Simulation summary

Crystal  Symmetry  System  Functional  Remark  Result
hafnium zirconate  No. 7  Sc_Hf, polar orthorhombic phase, Hf and Zr in alternate (001) planes, charge 0, spin 1/2, about C1 symmetry, nucleus: Zr with 7 O at 2.02 to 2.27 Å, 2.27 Å from the atom with the most spin  DD-PBE0 on HSE06 geometries  a lower, rearranged state exists  ⁹¹Zr quadrupole coupling constant C_Q -34.5 MHz; atomic spin population (Voronoi partitioning) -0.010 electrons
monoclinic zirconium(IV) oxide  No. 14  Al_Zr–Sc_Zr complex, charge -1, spin 1/2, about C1 symmetry, nucleus: Zr with 7 O at 2.06 to 2.31 Å, 4.01 Å from the atom with the most spin  r²SCAN on HSE06 geometries  this charge is never the stable one  ⁹¹Zr quadrupole coupling constant C_Q -36.3 MHz; atomic spin population (Voronoi partitioning) 0.000 electrons
alpha-Al2O3  R-3c  C on Al's site next to Zr on Al's site, charge +1, spin 1/2, about C3 symmetry, nucleus: Zr with 6 O at 2.00 to 2.10 Å, part of the defect, 3.07 Å from the atom with the most spin  HSE06  this charge is never the stable one  ⁹¹Zr quadrupole coupling constant C_Q -24.3 MHz; EFG asymmetry parameter η 0.00; atomic spin population (Voronoi partitioning) 0.007 electrons; d-orbital spin population in the atom's PAW sphere 0.002 electrons